Simulation summary

Q: What does WC give for orthorhombic cadmium lead sulfide (CdPb2S3) (space group Immm) (+0.8% equibiaxial strain in (001))?
A: The energy relative to the unstrained cell is 1.148 meV/atom and the mean in-plane stress, positive in tension is 0.936 GPa.

Task: estimate the rVV10 result for Ba2SrTl3S3Cl3 (space group Cm).
Answer: hole mass (harmonic mean over directions) 0.970 m_e, shear modulus (Hill average) 10.39 GPa, Young's modulus (Hill average) 27.34 GPa, highest zone-centre vibration of the computed cell 210.7 cm⁻¹, energy of mixing from SrTlSCl and BaTlSCl in the R3m structure 0.056 meV/atom and Poisson's ratio (Hill average) 0.316